La-site Ge adjacent to La-site Zr in hexagonal La2O3 was studied in PBE0, where its binding energy (positive if they attract) (Ge_La(+1) + Zr_La(+1) → Ge_La–Zr_La(+2)) equals 0.30 eV and its binding energy (positive if they attract) (Ge_La(-3) + Zr_La(+1) → Ge_La–Zr_La(-2)) equals 0.82 eV.
Within DFT-HSE06, As-site Te adjacent to the H interstitial in CuAu-I ordered In0.5Ga0.5As (an ordered alloy) (remark: the host may rearrange around Te_As–H_i(0)) is found to have a binding energy (positive if they attract) (Fermi level at mid-gap) of -0.34 eV, a binding energy (positive if they attract) (Fermi level at the conduction band's bottom) of 0.29 eV and a binding energy (positive if they attract) (between neutral defects) of 0.29 eV.
Within DFT-r2SCAN, N on C's site next to interstitial N in 4H-SiC (P63mc) (remark: N_i can rearrange into a lower defect) is found to have a binding energy (positive if they attract) (N_C(+1) + N_i(+1) → N_C–N_i(+2)) of -0.26 eV, a binding energy (positive if they attract) (N_C(+1) + N_i(0) → N_C–N_i(+1)) of 0.24 eV and a binding energy (positive if they attract) (N_C(+1) + N_i(-1) → N_C–N_i(0)) of 1.51 eV.
Ga-site Be adjacent to Ga-site Zr in beta-Ga2O3 (C2/m, No. 12) was studied in DFT-r2SCAN, where its binding energy (positive if they attract) (Be_Ga(0) + Zr_Ga(+1) → Be_Ga–Zr_Ga(+1)) equals 0.24 eV and its binding energy (positive if they attract) (Be_Ga(-1) + Zr_Ga(+1) → Be_Ga–Zr_Ga(0)) equals 0.65 eV.
The F interstitial adjacent to the F interstitial in InGaZnO4 (P2/m, No. 10) (an ordered alloy) was studied in DFT-HSE06 (remark: F_i can rearrange into a lower defect), where its binding energy (positive if they attract) (F_i(0) + F_i(0) → F_i–F_i(0)) equals 2.57 eV and its binding energy (positive if they attract) (F_i(-1) + F_i(-1) → F_i–F_i(-2)) equals 0.48 eV.
Within DFT-HSE06, Hf-site Si adjacent to Hf-site W in baddeleyite-type HfO2 is found to have a binding energy (positive if they attract) (Si_Hf(+1) + W_Hf(+2) → Si_Hf–W_Hf(+3)) of 0.33 eV, a binding energy (positive if they attract) (Si_Hf(0) + W_Hf(+2) → Si_Hf–W_Hf(+2)) of 0.81 eV, a binding energy (positive if they attract) (Si_Hf(0) + W_Hf(+1) → Si_Hf–W_Hf(+1)) of 0.43 eV, a binding energy (positive if they attract) (Si_Hf(0) + W_Hf(0) → Si_Hf–W_Hf(0)) of 0.05 eV, a binding energy (positive if they attract) (Si_Hf(-1) + W_Hf(0) → Si_Hf–W_Hf(-1)) of 0.03 eV and a binding energy (positive if they attract) (Si_Hf(-1) + W_Hf(-1) → Si_Hf–W_Hf(-2)) of 0.07 eV.
The Ca vacancy adjacent to a F self-interstitial in fluorite CaF2 was studied in DFT-r2SCAN (remark: the host may rearrange around v_Ca–F_i(+2); the host may rearrange around v_Ca(+1); a lower state of v_Ca(+1) may be missing; the host may rearrange around F_i(+1)), where its binding energy (positive if they attract) (v_Ca(+1) + F_i(+1) → v_Ca–F_i(+2)) equals 0.68 eV.
Within DFT-HSE06, Al-site C adjacent to O-site C in corundum (Al2O3) (remark: the host may rearrange around C_Al–C_O(+4); a level of C_Al–C_O may be missing) is found to have a binding energy (positive if they attract) (C_Al(+1) + C_O(+3) → C_Al–C_O(+4)) of 3.15 eV.
Al-site Ge adjacent to Al-site Si in wurtzite AlN (P6_3mc, No. 186) was studied in DFT-HSE06, where its binding energy (positive if they attract) (Ge_Al(+1) + Si_Al(+1) → Ge_Al–Si_Al(+2)) equals -0.58 eV, its binding energy (positive if they attract) (Ge_Al(-1) + Si_Al(+1) → Ge_Al–Si_Al(0)) equals 0.80 eV and its binding energy (positive if they attract) (Ge_Al(-1) + Si_Al(-1) → Ge_Al–Si_Al(-2)) equals 1.13 eV.
O-site C adjacent to O-site F in α-quartz SiO2 was studied in PBE0 (remark: the host may rearrange around C_O–F_O(+3); C_O–F_O(+3) may not be converged), where its binding energy (positive if they attract) (C_O(+2) + F_O(+1) → C_O–F_O(+3)) equals -1.23 eV.
Within DFT-HSE06, W-site Nb adjacent to the Se vacancy in 2H-WSe2 is found to have a binding energy (positive if they attract) (Nb_W(-1) + v_Se(0) → Nb_W–v_Se(-1)) of 0.09 eV.
Within DFT-HSE06, Ti-site Y adjacent to Ti-site Y in anatase (TiO2) (remark: the host may rearrange around Y_Ti–Y_Ti(+2); the host may rearrange around Y_Ti(+1)) is found to have a binding energy (positive if they attract) (Fermi level at the host's own trapped hole's level) of 0.04 eV.